r²SCAN+D3(BJ) gives V$_2$Se$_3$ (C2/m, #12) a unit cell dimension a of 13.00 angstrom, a lattice parameter b of 3.197 angstrom, a c-axis length of 11.35 angstrom, a density of 5.811 g/cc, a nearest-neighbor distance averaged over all atoms of 2.455 angstrom and a β (conventional cell) of 124.8 deg.

DFT (r2SCAN) predicts that In$_3$FeIr$_4$O$_{14}$ (R$\bar{3}$m, #166) has a total magnetic moment per atom of 0.3 μB per atom.

DFT (r2SCAN) gives Zn on the Na site (ZnNa) (site 1 of 2) in Na$_2$SrSnCl$_6$ (R3, #146) (1 in 8) a unit cell dimension a of 7.249 angstrom, a c-axis length of 18.78 angstrom, a mean distance between the dopant and its 6 nearest neighbours of 2.846 angstrom and a lattice volume change on a per-atom basis of 0.895 %.

DFT (PBEsol) predicts that Ti on the Y site (TiY) (site 2 of 2) in CaY$_2$ZrP$_4$ (P2/m, #10) (1 in 8) has a ΔE$_{sub}$ of 0.8 eV.

mBEEF gives a neutral Cu vacancy (VCu) in CuIrGeS$_4$ (Imma, #74) (28-atom cell, from the pure elements) (remark: doubtful: it includes the strain energy of another functional's geometry) a formation energy E$_f$ of 1.0 eV.

DFT (PBEsol) predicts that the (100) surface plane of In$_2$PSb (C2, #5) (4.4 Å film) has an electron affinity (EA) of 3.7 eV.

DFT (PBEsol) predicts that the (110) surface of CaLa2Pd (Pnma) (9.0 Å film) has a N(E) within ~0.2 eV of E$_F$ of 1.253 states/eV per atom.

MS-B86bl predicts that the (010) surface plane of MgHg$_2$Te$_3$ (Cc, #9) (20.6 Å film) (remark: doubtful: it includes the strain energy of another functional's geometry) has a surface energy σ of 0.2 J/m2.

DFT (PBEsol) gives the (10$\bar{1}$0) surface plane of LiYbCu$_2$P$_2$ (P$\bar{3}$m1, #164) (13.6 Å film) a workfunction of 5.0 eV.

DFT (r2SCAN) predicts that InAlS2 (C2) (remark: without LO-TO splitting) has a highest optical phonon frequency at Γ of 514 cm^-1.

DFT (r2SCAN) gives the (010) surface plane of Y$_2$Al (Pnma, #62) (10.1 Å film) a workfunction of 3.5 eV.

hybrid DFT (HSE06) gives the (110) surface of Sc5IrIn4 (P4/mmm) (6.7 Å film) (remark: doubtful: a missing or small moment may come from starting with too little spin, or none) a maximum local spin moment of 0.145 Bohr magnetons.